First-principles data

## clean Cu(111) single-crystal surface, ordered monolayer of the thiol C6H6S (R-SH → RS* + ½ H2, R = phenyl), grafting density 5.21 molecules/nm², 2 per simulation cell
rev-vdW-DF2 results
remark: this kind of calculation missed its lab check; without the metal adatoms that real thiolates bind; such changes were mostly too negative
coating-induced work function change: -1.58 eV

## clean Ru(0001) single-crystal surface, ordered monolayer of the carboxylic acid C5H10O2 (R-COOH → RCOO* + ½ H2, R = butyl), grafting density 5.29 molecules/nm², 1 per simulation cell
rev-vdW-DF2 results
remark: this kind of calculation missed its lab check; such changes were mostly too negative
coating-induced work function change: -1.86 eV

## alpha-phase Al2O3 with a clean exposed (0001) plane, ordered monolayer of the thiol C12H26S (R-SH → RS* + H*, R = dodecyl, H* on a surface anion), grafting density 2.56 molecules/nm², 1 per simulation cell
r2SCAN+rVV10 on rev-vdW-DF2 geometries results
remark: this kind of calculation missed its lab check; such changes were mostly too negative
work function change upon coating (vacuum level shift, no band bending): 1.11 eV

## bare Co(0001), ordered monolayer of the phosphonic acid C12H27O3P (R-PO(OH)2 → RPO3H* + ½ H2, R = dodecyl), 3.81 molecules per nm², 1 per cell
BEEF-vdW on rev-vdW-DF2 geometries results
remark: this kind of calculation missed its lab check; such changes were mostly too negative
coating-induced work function change: -1.33 eV